First-principles data

Compound & Space group & System & Method & Remark & Result \\
\hline
beta-Si3N4 & - & defect pair of B at the Si position and O at the N position, charge -1, spin 1/2, on the N site with 3 Si at a mean 1.74 Å, about C1 symmetry, nucleus: Si with 4 N at 1.72 to 1.76 Å, 3.1 Å from the atom with the most spin & HSE06 hybrid DFT & this charge is never the stable one & net spin on the atom (in its Voronoi cell) 0.025 electrons; net s spin on the atom (in its PAW sphere) 0.009 electrons; net p spin on the atom (in its PAW sphere) 0.010 electrons; net d spin on the atom (in its PAW sphere) 0.002 electrons \\
alpha-quartz SiO2 & - & defect pair of B at the Si position and C at the Si position, charge 0, spin 1/2, about C1 symmetry, nucleus: Si with 4 O at 1.60 to 1.66 Å, 1.66 Å from the atom with the most spin & DD-PBE0 on HSE06 geometries & - & net spin on the atom (in its Voronoi cell) 0.001 electrons \\
diamond cubic Si & Fd-3m & Au on Si's site, charge +1, spin 1, about Cs symmetry, nucleus: Si with 4 Si at 2.35 to 2.36 Å, 5.91 Å from the atom with the most spin, mean of 3 alike & DD-PBE0 on HSE06 geometries & the ground state is unsure & net spin on the atom (in its Voronoi cell) 0.032 electrons \\
diamond (C) & - & B–vacancy pair, charge -1, spin 1, about C3v symmetry, nucleus: C with 4 C at 1.54 to 1.56 Å, 2.46 Å from the atom with the most spin, mean of 3 alike & r2SCAN on HSE06 geometries & - & net spin on the atom (in its Voronoi cell) 0.030 electrons \\